DFT results

crystal & space group & theory & formation enthalpy [eV per atom] \\
\hline
CuLiTe & No. 216 & r²SCAN+rVV10 & -0.54 \\